{"compound": "Ga₄Se₃S", "space_group": "Pmn2₁", "system": "neutral vacancy on the gallium sublattice (site 4 of 4), 32-atom host supercell, chemical potentials taken from the elemental phases", "method": "MACE-MPA-0+D3(BJ) (machine-learned potential)", "formation energy [eV]": 2.39}
{"compound": "WMo7", "space_group": "P4/mmm", "system": "neutral Mo-on-W antisite, 32-atom cell, W-rich", "method": "HSE06", "remark": "doubtful: it includes the strain energy of another functional's geometry", "formation energy [eV]": 0.04}
{"compound": "NbMo₂ReS₈", "space_group": "Pmm2", "system": "neutral vacancy on the molybdenum sublattice (site 1 of 2), 24-atom host supercell, chemical potentials taken from the elemental phases", "method": "HSE06+D3(BJ)", "remark": "doubtful: it includes the strain energy of another functional's geometry", "formation energy [eV]": 6.57}
{"compound": "CsRbAgSb", "space_group": "P2₁/m", "system": "neutral interstitial silver, 32-atom host supercell, chemical potentials taken from the elemental phases", "method": "PBEsol", "remark": "doubtful: the cell, or its vacuum, may be too small for this result", "formation energy [eV]": 1.58}
{"compound": "GaAl₇P₈", "space_group": "P4̄2m", "system": "neutral vacancy on the aluminum sublattice (site 2 of 4), 64-atom host supercell, chemical potentials taken from the elemental phases", "method": "HSE06", "formation energy [eV]": 5.69}
{"compound": "Sn₃Si₁₃", "space_group": "Cm", "system": "neutral vacancy on the tin sublattice (site 1 of 3), 32-atom supercell, Si-rich conditions", "method": "optB88-vdW", "remark": "doubtful: it includes the strain energy of another functional's geometry", "formation energy [eV]": 2.41}
{"compound": "Pt₅ZnAs", "space_group": "P4/mmm", "system": "neutral boron interstitial, 28-atom host supercell, chemical potentials taken from the elemental phases", "method": "r2SCAN+D3(BJ)+SOC", "remark": "doubtful: it includes the strain energy of another functional's geometry", "formation energy [eV]": 0.41}
{"compound": "In3Al3P5As", "space_group": "P1", "system": "neutral P vacancy (site 4 of 5), 24-atom cell, from the pure elements", "method": "HSE06", "remark": "doubtful: it includes the strain energy of another functional's geometry", "formation energy [eV]": 3.48}
{"compound": "CaLaNi₄Ge₂", "space_group": "P6̄m2", "system": "neutral interstitial lanthanum, 32-atom host supercell, chemical potentials taken from the elemental phases", "method": "PET-MAD-S 1.6 (machine-learned potential)", "formation energy [eV]": 1.32}
{"compound": "Y8GeAs3Te3", "space_group": "R-3m", "system": "neutral Y vacancy (6-fold site), 30-atom cell, from the pure elements", "method": "PBEsol", "formation energy [eV]": 3.06}
{"compound": "Pd₂AuZn₆", "space_group": "P6̄2m", "system": "neutral vacancy on the palladium sublattice, 27-atom host supercell, chemical potentials taken from the elemental phases", "method": "WC", "remark": "doubtful: it includes the strain energy of another functional's geometry", "formation energy [eV]": 2.19}
{"compound": "Sc₄BiSb₂", "space_group": "I4̄2d", "system": "neutral hydrogen interstitial, 28-atom host supercell, chemical potentials taken from the elemental phases", "method": "optB88-vdW", "remark": "doubtful: it includes the strain energy of another functional's geometry", "formation energy [eV]": -0.24}
{"compound": "Ta₂MoAlN₂", "space_group": "P4/nmm", "system": "neutral vacancy on the nitrogen sublattice (next to 1 Al and 5 Ta), 48-atom host supercell, chemical potentials taken from the elemental phases", "method": "PBEsol", "remark": "doubtful", "formation energy [eV]": 1.91}
{"compound": "GdFe5", "space_group": "P6/mmm", "system": "neutral Fe vacancy (8-fold site), 36-atom cell, Fe-rich", "method": "HSE06", "remark": "doubtful: it includes the strain energy of another functional's geometry", "formation energy [eV]": 1.40}
{"compound": "Mn2Fe4PdNi5", "space_group": "P2/m", "system": "neutral Fe vacancy (next to 2 Fe, 2 Mn and 8 Ni), 24-atom cell, from the pure elements", "method": "PBEsol", "formation energy [eV]": 1.79}
{"compound": "In₂AlSb₃", "space_group": "Pmmn", "system": "neutral vacancy on the indium sublattice (site 2 of 2), 24-atom host supercell, chemical potentials taken from the elemental phases", "method": "HSE06", "remark": "doubtful: it includes the strain energy of another functional's geometry", "formation energy [eV]": 0.65}
{"compound": "Hf2Ta2C3N", "space_group": "Pmmm", "system": "neutral Ta-on-Hf antisite (next to 4 C and 2 N), 32-atom cell, from the pure elements", "method": "PET-MAD-S 1.6 (machine-learned potential)", "formation energy [eV]": 1.21}
{"compound": "Na₄FeO₃", "space_group": "Cc", "system": "neutral vacancy on the sodium sublattice (site 4 of 4), 32-atom host supercell, chemical potentials taken from the elemental phases", "method": "optB88-vdW", "remark": "doubtful: it includes the strain energy of another functional's geometry", "formation energy [eV]": 1.54}
{"compound": "Rb₂ReFCl₅", "space_group": "I4mm", "system": "neutral vacancy on the rubidium sublattice, 36-atom host supercell, chemical potentials taken from the elemental phases", "method": "PBEsol", "remark": "doubtful: the cell's symmetry or starting geometry may have kept it from a lower structure", "formation energy [eV]": 3.65}
{"compound": "Li₂PdBr₆", "space_group": "P3̄1m", "system": "neutral hydrogen interstitial, 27-atom host supercell, chemical potentials taken from the elemental phases", "method": "HSE06+D3(BJ)", "remark": "doubtful: it includes the strain energy of another functional's geometry", "formation energy [eV]": 0.36}
{"compound": "Hf₅TaC₄N₂", "space_group": "P3̄m1", "system": "neutral vacancy on the hafnium sublattice (site 3 of 3), 36-atom host supercell, chemical potentials taken from the elemental phases", "method": "SevenNet-0 (machine-learned potential)", "formation energy [eV]": 3.98}
{"compound": "Cd₄HgZnSe₆", "space_group": "P3m1", "system": "neutral interstitial selenium, 48-atom host supercell, chemical potentials taken from the elemental phases", "method": "optB88-vdW", "remark": "doubtful: it includes the strain energy of another functional's geometry", "formation energy [eV]": 1.27}
{"compound": "Ti2MoAu", "space_group": "Fm-3m", "system": "neutral Au vacancy, 32-atom cell, from the pure elements", "method": "r2SCAN-L", "remark": "doubtful: it includes the strain energy of another functional's geometry", "formation energy [eV]": 2.12}
{"compound": "MnAu2Al", "space_group": "P63/mmc", "system": "neutral Au vacancy, 32-atom cell, from the pure elements", "method": "SOGGA", "remark": "doubtful: it includes the strain energy of another functional's geometry", "formation energy [eV]": 1.49}
{"compound": "CsAuCdSe₂", "space_group": "C2/m", "system": "neutral vacancy on the cadmium sublattice, 30-atom host supercell, chemical potentials taken from the elemental phases", "method": "HSE06", "remark": "doubtful: it includes the strain energy of another functional's geometry", "formation energy [eV]": 3.60}
{"compound": "Ca₂HfTaN₄", "space_group": "P2/m", "system": "neutral vacancy on the calcium sublattice (site 2 of 2), 32-atom host supercell, chemical potentials taken from the elemental phases", "method": "HSE06", "remark": "doubtful: it includes the strain energy of another functional's geometry", "formation energy [eV]": 1.94}
{"compound": "WMo₂VTe₈", "space_group": "P3m1", "system": "neutral vacancy on the tellurium sublattice (site 4 of 8), 36-atom host supercell, chemical potentials taken from the elemental phases", "method": "r2SCAN+rVV10", "formation energy [eV]": 2.07}
{"compound": "Mg₂Zn₅Te₇", "space_group": "Imm2", "system": "neutral vacancy on the magnesium sublattice, 28-atom host supercell, chemical potentials taken from the elemental phases", "method": "r2SCAN+D3(BJ)-ATM", "formation energy [eV]": 3.82}
{"compound": "CuMn₂InSe₄", "space_group": "I4̄2m", "system": "neutral manganese-on-selenium antisite, 32-atom host supercell, chemical potentials taken from the elemental phases", "method": "r2SCAN", "remark": "doubtful: it includes the strain energy of another functional's geometry", "formation energy [eV]": 3.52}
{"compound": "BaMg4In8", "space_group": "C2/m", "system": "neutral Mg vacancy, 26-atom cell, from the pure elements", "method": "r2SCAN", "remark": "doubtful", "formation energy [eV]": 0.49}
{"compound": "Ba₂InO₃Br", "space_group": "P4/nmm", "system": "neutral vacancy on the oxygen sublattice (next to 2 In), 28-atom host supercell, chemical potentials taken from the elemental phases", "method": "HSE06", "formation energy [eV]": 4.00}
{"compound": "La2RhPtZn4", "space_group": "Amm2", "system": "neutral La vacancy (17-fold site), 32-atom cell, from the pure elements", "method": "r2SCAN", "formation energy [eV]": 3.56}